HISS run on Li2RhO2F [P-3m1] finished: calculated largest spacing between adjacent energy levels near the Fermi level = 4.800 eV, calculated energy of the lowest unoccupied state relative to the highest occupied state = 4.800 eV